Computed values

When a Zn atom (bonded to 4 O; 2.19 Å from the defect) at an O vacancy (charge +2; the missing O was bonded to 3 In and 2 Zn; nearest metals Zn at 2.2 Å, In at 2.4 Å, In at 2.4 Å, Zn at 2.4 Å and In at 2.6 Å) in amorphous In-Zn oxide (In:Zn = 1:2) is calculated with r²SCAN (remark: not checked against measurements; a learned potential made the glass; without the cell's charged background, about 0.2 eV higher per unit of positive charge; with the core hole its sign may differ), the initial-state Zn 1s core-level binding energy shift relative to the Zn average in the defect-free film is 0.02 eV and the defect-induced initial-state shift in the Zn 1s binding energy of the same atom is 0.18 eV.

When a single Al atom on unsupported monolayer hexagonal BN with one B vacancy at 2% equibiaxial tensile strain (at the transition state for passing through) is calculated with r2SCAN+rVV10 (remark: the saddle is unconfirmed), the magnitude of z relative to the sheet midplane is 0.00 Å, the Al Bader charge is 2.48 e, the Hirshfeld-partitioned spin magnetization on Al is 0.00 Bohr magnetons, the net spin moment is 0 Bohr magnetons, the nearest-neighbor Al–N distance is 1.71 Å and the deformation energy, E_def, of the 2D sheet is 0.47 eV.

When the point defect Hᵢ in BN in F-43m (charge -1, no free-carrier scattering) is calculated with r2SCAN + T-matrix and Boltzmann transport (remark: this method missed its lab check on dopants that give free carriers; the defect's scattering is probably a little low), the critical defect concentration for a 10% drop in κL at 300 K is 6.3e+18 per cm³ and the critical defect concentration for a 50% drop in κL at 300 K is 1.1e+20 per cm³.

When (Zn, Ti)-codoped w-Al₀.₆₇Sc₀.₃₃N with Zn on 8.33% and Ti on 8.33% of cation sites (stress-free, one quasi-random Al24Sc16Ti4Zn4N48 cell, single domain) is calculated with GGA-PBEsol (remark: the same calculation in r2SCAN+rVV10 missed its lab check; functionals disagree widely), the clamped-film piezoelectric coefficient d33,f along c is 26.47 pm/V.

When gaseous IrF2Cl (name: chlorodifluoroiridium) is calculated with PBE0-D3(BJ)//ωB97X-D3(BJ) (remark: not checked against measurements), the vertical ionization energy is 10.42 eV and the vertical first electron affinity is 2.68 eV.

When the point defect Va_Au in AuAl₂ in Fm-3m is calculated with r2SCAN + dilute-defect thermodynamics (remark: not checked against measurements), the effective defect formation energy in the stoichiometric compound at low temperature is 2.26 eV.

When the reaction O-H* + Ru(chd)(CO)3 → O-Ru(CO)3(chd·H)* (Ru(chd)(CO)3 = tricarbonyl(1,3-cyclohexadiene)ruthenium) on amorphous MoO3 with 4.1 OH per nm² (a model of molybdenum's native oxide) (1.46 nm² cell) is calculated with HSE06-D3(BJ)//r2SCAN+rVV10 (remark: not checked against measurements; one patch of a glass that a learned potential made), the ΔE, separated reactants → adsorbed products is -1.14 eV.

We ran r2SCAN+rVV10 on polar orthorhombic (Pca21) ZrO2 with Ca on 3.12% of the cation sites and compensating vacancies on 1.56% of the O sites ((001) film at 0% biaxial strain, one quasi-random Zr31CaO63 cell) and found that its mean Born effective charge on Ca atoms is 2.55 e, its mean Born effective charge on Zr atoms is 5.34 e and its mean Born effective charge on O atoms is -2.67 e.

We ran rev-vdW-DF2 on a C5H5 overlayer on Al-terminated Al₃Ta(110) (1.86 nm² cell) (remark: not checked against measurements) and found that its average formation energy per adsorbate at a coverage of 3.8 nm⁻², relative to gas-phase CH₄ and H₂ is 5.28 eV, its average formation energy per adsorbate at a coverage of 4.3 nm⁻², relative to gas-phase CH₄ and H₂ is 5.42 eV, its average formation energy per adsorbate at a coverage of 4.8 nm⁻², relative to gas-phase CH₄ and H₂ is 5.76 eV and its average formation energy per adsorbate at a coverage of 5.4 nm⁻², relative to gas-phase CH₄ and H₂ is 6.03 eV.

We ran r2SCAN-D4/SMD//B3LYP-D4 on the oxidation by aqueous H₂O₂ of the Si–Si bond in silicon modeled as a SiH₂(OH)–Si(SiH₃)₃ cluster (3 further explicit waters, etchant at 1 mol/L, multistep oxidation) (remark: this method missed its lab check) and found that its ΔG‡(25 °C, largest rise from reactants or any earlier minimum) is 56.0 kJ/mol and its log10 of the per-bond transition state theory rate in s⁻¹ at 25 °C in 1 M etchant is 3.0.

When the reaction Rh(cod)(Cp)* → Rh(cyclo[CCHCHCHCH])(cod)* + H* on Rh(111) (cod: 1,5-cyclooctadiene) is calculated with rev-vdW-DF2 (remark: this method missed its lab check), the reaction barrier measured from the adsorbed reactant is 0.51 eV and the apparent activation energy relative to the gas-phase reactant is -1.04 eV.

When interstitial H in amorphous In-Ga-Zn oxide (In:Ga:Zn = 4:1:1) (charge -1, as a hydroxyl whose O is bonded to Zn at 2.06 Å, In at 2.28 Å, In at 2.32 Å, with the next O 2.29 Å from H) is calculated with r²SCAN (remark: a learned potential made the glass; this method's wavenumbers just missed their lab check), the O-H stretching vibration wavenumber without anharmonic correction is 3698 cm^-1, the O-H bond length is 0.969 Å and the q_Bader(H) is 0.57 e.